DFT results

We ran rev-vdW-DF2 on PH3 adsorbed on Al/Co-terminated CoAl(110) (remark: this method missed its lab check on binding energies) and found that its harmonic free energy of adsorption at 10 Pa and 200 °C is -0.50 eV, its harmonic free energy of adsorption at 10 Pa and 300 °C is -0.28 eV and its harmonic free energy of adsorption at 10 Pa and 400 °C is -0.05 eV.

When SiF3CH3 on the Mo/Si-terminated (110) surface of tetragonal MoSi2 is calculated with rev-vdW-DF2 (remark: this method missed its lab check on binding energies), the harmonic free energy of adsorption at 10 Pa and 200 °C is 0.76 eV, the harmonic free energy of adsorption at 10 Pa and 300 °C is 0.99 eV and the harmonic free energy of adsorption at 10 Pa and 400 °C is 1.21 eV.